| crystal | space group | method | result |
|---|---|---|---|
| tetragonal Pd5AuBi4 | #79 | r2SCAN | 6p-projected electron count per Bi site in the occupied bands 3.0; centroid of the occupied Bi 6p PDOS (E_F = 0) -3.40 eV |
| Cs3RbZn2F9 | P-3m1 | r2SCAN | 5p-projected electron count per Cs site in the occupied bands 5.9; centroid of the occupied Cs 5p PDOS (E_F = 0) -5.02 eV; 4p-projected electron count per Rb site in the occupied bands 5.9; centroid of the occupied Rb 4p PDOS (E_F = 0) -7.64 eV; 3d-projected electron count per Zn site in the occupied bands 9.8; centroid of the occupied Zn 3d PDOS (E_F = 0) -4.01 eV |
| triclinic Rb2RuBr2F4 | #2 | r2SCAN | 2p-projected electron count per F site in the occupied bands 5.6; occupied F 2p band center relative to the valence band maximum -4.63 eV |
| monoclinic ordered Hf2.5Zr0.5C2 | #12 | r2SCAN | 5d-projected electron count per Hf site in the occupied bands 2.8; 4d-projected electron count per Zr site in the occupied bands 2.8; 2p-projected electron count per C site in the occupied bands 3.3; centroid of the occupied C 2p PDOS (E_F = 0) -3.38 eV |
| tetragonal ordered InAs0.5P0.5 | #115 | r²SCAN+rVV10 | 5s-projected electron count per In site in the occupied bands 1.0; occupied In 5s band center relative to the valence band maximum -5.97 eV; 5p-projected electron count per In site in the occupied bands 1.7; 4s-projected electron count per As site in the occupied bands 1.5; occupied As 4s band center relative to the valence band maximum -10.56 eV; 4p-projected electron count per As site in the occupied bands 3.8 |
| orthorhombic Sc2TiPt2In3 | #38 | r2SCAN | 3d-projected electron count per Sc site in the occupied bands 1.9; centroid of the occupied Sc 3d PDOS (E_F = 0) -2.40 eV; 3d-projected electron count per Ti site in the occupied bands 2.8; centroid of the occupied Ti 3d PDOS (E_F = 0) -2.06 eV; 5d-projected electron count per Pt site in the occupied bands 8.9; centroid of the occupied Pt 5d PDOS (E_F = 0) -3.92 eV |
| triclinic ZnPO3F | #2 | r2SCAN | 3d-projected electron count per Zn site in the occupied bands 9.9; occupied Zn 3d band center relative to the valence band maximum -3.91 eV; 3p-projected electron count per P site in the occupied bands 1.0; occupied P 3p band center relative to the valence band maximum -5.41 eV; 2p-projected electron count per O site in the occupied bands 5.2; occupied O 2p band center relative to the valence band maximum -3.03 eV |
| tetragonal Pd7AgP2 | #139 | r2SCAN | 4d-projected electron count per Pd site in the occupied bands 9.2; centroid of the occupied Pd 4d PDOS (E_F = 0) -3.23 eV; 4d-projected electron count per Ag site in the occupied bands 9.8; centroid of the occupied Ag 4d PDOS (E_F = 0) -4.17 eV; 3p-projected electron count per P site in the occupied bands 3.4; centroid of the occupied P 3p PDOS (E_F = 0) -5.59 eV |
| YPtGe | Pnma | r2SCAN | 4p-projected electron count per Ge site in the occupied bands 3.0; centroid of the occupied Ge 4p PDOS (E_F = 0) -3.30 eV |
| Na2CeYF8 | I-4m2 | r²SCAN+U | 5d-projected electron count per Ce site in the occupied bands 0.9; occupied Ce 5d band center relative to the valence band maximum -6.46 eV; 4f-projected electron count per Ce site in the occupied bands 1.2; occupied Ce 4f band center relative to the valence band maximum -0.39 eV; 4d-projected electron count per Y site in the occupied bands 0.9; occupied Y 4d band center relative to the valence band maximum -6.48 eV |
| Mn3Zn7 | C2/m | r2SCAN | 3d-projected electron count per Mn site in the occupied bands 5.8; centroid of the occupied Mn 3d PDOS (E_F = 0) -2.90 eV; 3d-projected electron count per Zn site in the occupied bands 10; centroid of the occupied Zn 3d PDOS (E_F = 0) -7.70 eV |
| orthorhombic BaSr2Pd | #52 | r2SCAN | 5p-projected electron count per Ba site in the occupied bands 6.0; centroid of the occupied Ba 5p PDOS (E_F = 0) -14.46 eV; 4d-projected electron count per Pd site in the occupied bands 9.7; centroid of the occupied Pd 4d PDOS (E_F = 0) -3.05 eV |
| rhombohedral CsTl2In3F12 | #166 | r2SCAN | 5p-projected electron count per Cs site in the occupied bands 5.9; occupied Cs 5p band center relative to the valence band maximum -4.85 eV; 6s-projected electron count per Tl site in the occupied bands 1.9; occupied Tl 6s band center relative to the valence band maximum -1.18 eV; 6p-projected electron count per Tl site in the occupied bands 0.4; occupied Tl 6p band center relative to the valence band maximum -1.66 eV |
| orthorhombic Cu3O4 | #72 | r2SCAN | 3d-projected electron count per Cu site in the occupied bands 9.1; centroid of the occupied Cu 3d PDOS (E_F = 0) -3.29 eV; 2p-projected electron count per O site in the occupied bands 5.0; centroid of the occupied O 2p PDOS (E_F = 0) -3.99 eV |
| orthorhombic Hf3FeIr2 | #65 | r2SCAN | 5d-projected electron count per Hf site in the occupied bands 3.0; centroid of the occupied Hf 5d PDOS (E_F = 0) -3.21 eV; 3d-projected electron count per Fe site in the occupied bands 6.9; centroid of the occupied Fe 3d PDOS (E_F = 0) -1.82 eV; 5d-projected electron count per Ir site in the occupied bands 7.9; centroid of the occupied Ir 5d PDOS (E_F = 0) -3.73 eV |
| monoclinic Na2Mn2VTe6 | #12 | r²SCAN+rVV10 | 3d-projected electron count per Mn site in the occupied bands 5.4; centroid of the occupied Mn 3d PDOS (E_F = 0) -3.59 eV; 3d-projected electron count per V site in the occupied bands 3.8; centroid of the occupied V 3d PDOS (E_F = 0) -1.42 eV; 5s-projected electron count per Te site in the occupied bands 1.8; centroid of the occupied Te 5s PDOS (E_F = 0) -11.16 eV |
| cubic Mg3Ni2Si | #227 | r2SCAN | 3d-projected electron count per Ni site in the occupied bands 9.0; centroid of the occupied Ni 3d PDOS (E_F = 0) -2.03 eV; 3p-projected electron count per Si site in the occupied bands 3.6; centroid of the occupied Si 3p PDOS (E_F = 0) -4.11 eV |
| Y2Ti4Cu3N3 | C2/c | r2SCAN | 2p-projected electron count per N site in the occupied bands 4.1; centroid of the occupied N 2p PDOS (E_F = 0) -4.98 eV |
| rhombohedral TlAl(CO3)2 | #148 | r2SCAN | 2p-projected electron count per C site in the occupied bands 1.4; occupied C 2p band center relative to the valence band maximum -6.33 eV; 2p-projected electron count per O site in the occupied bands 4.8; occupied O 2p band center relative to the valence band maximum -3.39 eV |
| Mn2AuGa | P4/mmm | r2SCAN | 3d-projected electron count per Mn site in the occupied bands 5.6; centroid of the occupied Mn 3d PDOS (E_F = 0) -3.28 eV; 5d-projected electron count per Au site in the occupied bands 9.6; centroid of the occupied Au 5d PDOS (E_F = 0) -5.58 eV; 4s-projected electron count per Ga site in the occupied bands 1.4; centroid of the occupied Ga 4s PDOS (E_F = 0) -6.83 eV |
| cubic HfNbMnFe | #216 | r2SCAN | 3d-projected electron count per Fe site in the occupied bands 6.9; centroid of the occupied Fe 3d PDOS (E_F = 0) -1.92 eV |
| orthorhombic Pb2(CO3)F2 | #60 | r2SCAN | 6s-projected electron count per Pb site in the occupied bands 1.9; occupied Pb 6s band center relative to the valence band maximum -5.19 eV; 6p-projected electron count per Pb site in the occupied bands 0.8; occupied Pb 6p band center relative to the valence band maximum -3.95 eV; 2p-projected electron count per C site in the occupied bands 1.4; occupied C 2p band center relative to the valence band maximum -5.99 eV |
| tetragonal V5CrGa2 | #139 | r2SCAN | 3d-projected electron count per V site in the occupied bands 3.9; centroid of the occupied V 3d PDOS (E_F = 0) -1.82 eV; 3d-projected electron count per Cr site in the occupied bands 5.2; centroid of the occupied Cr 3d PDOS (E_F = 0) -1.92 eV; 4s-projected electron count per Ga site in the occupied bands 1.1; centroid of the occupied Ga 4s PDOS (E_F = 0) -7.31 eV |
| trigonal CsBiCr2O8 | #147 | r2SCAN | 3d-projected electron count per Cr site in the occupied bands 3.9; occupied Cr 3d band center relative to the valence band maximum -3.91 eV; 2p-projected electron count per O site in the occupied bands 4.7; occupied O 2p band center relative to the valence band maximum -2.41 eV |
| monoclinic La2CrC2 | #12 | r2SCAN | 5d-projected electron count per La site in the occupied bands 2.0; 4f-projected electron count per La site in the occupied bands 0.2; centroid of the occupied La 4f PDOS (E_F = 0) -1.86 eV; 3d-projected electron count per Cr site in the occupied bands 5.0; centroid of the occupied Cr 3d PDOS (E_F = 0) -2.07 eV; 2p-projected electron count per C site in the occupied bands 3.2 |
| MgSeO4 | Cmce | r2SCAN | 4p-projected electron count per Se site in the occupied bands 1.4; occupied Se 4p band center relative to the valence band maximum -5.51 eV; 2p-projected electron count per O site in the occupied bands 5.0; occupied O 2p band center relative to the valence band maximum -2.33 eV |
| YRhAg2 | I4/mmm | r2SCAN | 4d-projected electron count per Y site in the occupied bands 2.2; centroid of the occupied Y 4d PDOS (E_F = 0) -2.43 eV; 4d-projected electron count per Rh site in the occupied bands 8.6; centroid of the occupied Rh 4d PDOS (E_F = 0) -1.74 eV; 4d-projected electron count per Ag site in the occupied bands 9.8; centroid of the occupied Ag 4d PDOS (E_F = 0) -4.87 eV |
| cubic TiCoRuAl | #216 | r2SCAN | 3p-projected electron count per Al site in the occupied bands 2.4; occupied Al 3p band center relative to the valence band maximum -3.56 eV |
| triclinic Hg3Bi4Sb2 | #2 | r²SCAN+rVV10 | 5d-projected electron count per Hg site in the occupied bands 9.9; centroid of the occupied Hg 5d PDOS (E_F = 0) -7.15 eV; 6s-projected electron count per Bi site in the occupied bands 1.9; centroid of the occupied Bi 6s PDOS (E_F = 0) -11.03 eV; 6p-projected electron count per Bi site in the occupied bands 3.3; centroid of the occupied Bi 6p PDOS (E_F = 0) -2.89 eV |
| Sc3AgGa | Cmcm | r2SCAN | 4p-projected electron count per Ga site in the occupied bands 2.9; centroid of the occupied Ga 4p PDOS (E_F = 0) -2.04 eV |
| hexagonal EuAuAs | #194 | r2SCAN | 5d-projected electron count per Eu site in the occupied bands 1.5; 4f-projected electron count per Eu site in the occupied bands 6.9; centroid of the occupied Eu 4f PDOS (E_F = 0) -0.42 eV; 5d-projected electron count per Au site in the occupied bands 9.5; centroid of the occupied Au 5d PDOS (E_F = 0) -5.52 eV; 4s-projected electron count per As site in the occupied bands 1.6 |
| alpha-Ti3SiC2 | - | r2SCAN | 3d-projected electron count per Ti site in the occupied bands 2.8; centroid of the occupied Ti 3d PDOS (E_F = 0) -2.93 eV; 3p-projected electron count per Si site in the occupied bands 2.9; centroid of the occupied Si 3p PDOS (E_F = 0) -3.22 eV; 2p-projected electron count per C site in the occupied bands 3.3; centroid of the occupied C 2p PDOS (E_F = 0) -3.46 eV |